Simulation summary

According to DFT (PBEsol), RuVO₄(100) [No. 65] (9.8 Å thick layer) has a density of states within about 0.2 eV of the Fermi level of 0.540 states/eV per atom. According to DFT (PBEsol), C54 TiSi2 [Fddd] has a density of states within about 0.2 eV of the Fermi level of 0.364 states/eV per atom. According to DFT (PBEsol), a thin film exposing the (111) face of NiSi₂ (approx. thickness 9 Å, W instead of the outermost Si) (remark: doubtful) has a density of states within about 0.2 eV of the Fermi level of 0.693 states/eV per atom and a largest spin moment on one atom of 1.167 μB. According to DFT (PBEsol), Tl₂WCl₆ [No. 225] has a density of states within about 0.2 eV of the Fermi level of 1.185 states/eV per atom. According to r2SCAN meta-GGA, VCoSi(010) [No. 62] (5.3 Å thick layer) has a density of states within about 0.2 eV of the Fermi level of 1.274 states/eV per atom. At the DFT-LDA level, BaSrCuO₃ [No. 44] shows a density of states within about 0.2 eV of the Fermi level of 0.118 states/eV per atom. At the DFT (PBEsol) level, D019 NbCo₃(0001) (6.2 Å thick layer) shows a density of states within about 0.2 eV of the Fermi level of 1.922 states/eV per atom. According to PW91, a thin film exposing the (001) face of MnSe (thickness ≈ 8 Å) (remark: not the ground state) has a density of states within about 0.2 eV of the Fermi level of 0.381 states/eV per atom, a spin polarisation near the Fermi level of -18.74 % and a largest spin moment on one atom of 4.165 μB. According to DFT-LDA, a thin film exposing the (112̄0) face of TaB₂ (approx. thickness 9 Å, Mo instead of the outermost Ta) has a density of states within about 0.2 eV of the Fermi level of 0.463 states/eV per atom. According to DFT (PBE), TaGe₂(0001) [No. 180] (17.9 Å thick layer) has a density of states within about 0.2 eV of the Fermi level of 0.573 states/eV per atom. According to DFT (PBE), AlV(112̄0) [No. 187] (6.8 Å thick layer) has a density of states within about 0.2 eV of the Fermi level of 1.068 states/eV per atom. At the DFT (PBEsol) level, Ni₆Ge₂P [No. 189] shows a density of states within about 0.2 eV of the Fermi level of 0.225 states/eV per atom.